Calculated properties

When NbPrNaKO5 (No. 129) is calculated with r2SCAN, the calculated density is 4.56 g/cc and the formation energy ΔE_cp relative to the most competing phases is -22 meV/atom.